Computed values

- alpha-aluminum oxide, Si_Al-H_i associate, charge 0, C1 symmetry, local vibrational mode: the 2nd highest of 3, a bend or wag of H across its bond to Si: HSE06 at r2SCAN's lattice (remark: the structure may be metastable in r2SCAN) harmonic wavenumber 1177 cm-1